Formula  Space group  Functional  Result
Cs3Np3SnSe8  R-3m  r2SCAN+rVV10  Cs 5p orbital occupancy per atom 6.0; barycentre of the filled part of the Cs 5p band referenced to the Fermi energy -9.27 eV; Np 6d orbital occupancy per atom 2.0; Np 5f orbital occupancy per atom 4.1; barycentre of the filled part of the Np 5f band referenced to the Fermi energy -0.92 eV; Sn 5s orbital occupancy per atom 1.6
kalicinite (KHCO$_{3}$)  -  r2SCAN+rVV10 shifted to the HSE06 gap  lowest photon energy with direct absorption coefficient α$_{dir}$ ≥ 1 μm⁻¹ 8.00 eV; calculated E$_{onset}$ − E$_{g}$ 0.79 eV; lowest photon energy with direct absorption coefficient α$_{dir}$ ≥ 10 μm⁻¹ 8.58 eV; direct-transition absorption coefficient α(589 nm) 0.00 per μm; maximum theoretical PV efficiency for a 0.5-micrometer-thick absorber (direct absorption only) 0.0 %
monoclinic Ni$_{2}$Te$_{3}$O$_{8}$  C2/c  r2SCAN+U  elastic stiffness C46 -4.6 GPa
tetragonal Sr$_{2}$CuAgN  P4/mmm  r²SCAN  Re ε$_{r}$ at 633 nm wavelength 4.0; imaginary permittivity ε″ at 633 nm 7.2
triclinic C$_{9}$H$_{7}$N$_{3}$OS  P$\bar{1}$  r2SCAN+rVV10  average Bader volume per C atom 9.3 Å³; average Bader volume per H atom 5.5 Å³; average Bader volume per O atom 16.7 Å³; average Bader volume per N atom 15.8 Å³; average Bader volume per S atom 24.6 Å³
rhombohedral LaY$_{2}$ScIn$_{4}$  R$\bar{3}$m  r²SCAN  shortest Sc–In bond length 3.15 angstrom; shortest Y–In bond length 3.15 angstrom; shortest La–In bond length 3.30 angstrom
rhombohedral KLaIn$_{2}$Br$_{6}$  R3  r2SCAN+rVV10  DOS effective mass m$_{d}$* of the conduction band 23 m0; conduction band effective density of states N$_{c}$ at 300 K 2.7e+21 cm⁻³; gap to the next-higher conduction band 0.05 eV; hole effective mass 3.6 m0; effective hole mass for density of states calculations 4.6 m0; effective density of states for holes at T = 300 K 2.5e+20 cm⁻³
triclinic AgSnH$_{2}$F$_{8}$  P$\bar{1}$  r2SCAN+rVV10 shifted to the HSE06 gap  refractive index at 589 nm for light polarized at 53° to a 1.45; refractive index at 589 nm for light polarized at 38° to a 1.57; RI at 589 nm (32° from the c axis) 1.67
CaAgP  P-62m  r²SCAN  reflectivity for light of wavelength 450 nm 47 %; reflectivity for light of wavelength 550 nm 38 %; reflectivity for light of wavelength 633 nm 36 %; reflectivity for light of wavelength 650 nm 37 %
monoclinic Li$_{3}$PaSe$_{4}$  P2/c  r2SCAN shifted to the HSE06 gap  long-wavelength index of refraction 2.57; high-frequency dielectric constant ε$_{∞}$ 6.61; optical constant n at 589 nm 2.93; static electronic birefringence 0.119; Δn(589 nm) 0.192; lowest photon energy with direct absorption coefficient α$_{dir}$ ≥ 1 μm⁻¹ 2.31 eV
Sr2YbReO6  Fm-3m  r²SCAN  calculated density 7.56 g/cc
monoclinic Nb$_{2}$S  C2/m  r²SCAN  ρλ product along the least favorable axis 24.8 ×10⁻¹⁶ Ω m²
AgZn2GaO4  I-42m  r²SCAN  electric field gradient V$_{zz}$ at Ga -4.40 ×10²¹ V/m²; Ga-site field-gradient asymmetry parameter 0.00; absolute value of the nuclear quadrupole coupling constant of gallium 18.2 MHz; frequency of the uppermost Ga NQR line 9.09 MHz; electric field gradient V$_{zz}$ at O -4.59 ×10²¹ V/m²; O-site field-gradient asymmetry parameter 0.29
cubic Ti$_{3}$AuC  Pm$\bar{3}$m  r²SCAN  average Bader volume per Ti atom 9.9 Å³; average Bader volume per Au atom 29.3 Å³; average Bader volume per C atom 13.1 Å³
TlEu(CO3)2  C2/c  HSE06  calculated E$_{gap}$ 2.16 eV
monoclinic PdPuO$_{4}$  P2$_{1}$/c  r²SCAN  effective mass of holes at 3° to the c-axis 1.1 m0; hole effective mass along the b axis 1.3 m0; m$_{h}$* (3° from a*) 9.7 m0